formula	symmetry	system	method	c-axis κ_lat at 400 K from first-principles Boltzmann transport (r²SCAN) [W/(m·K)]
ordered Cs₀.₅Rb₀.₅PdTe₂	#20	temperature: 400	r²SCAN+rVV10	0.28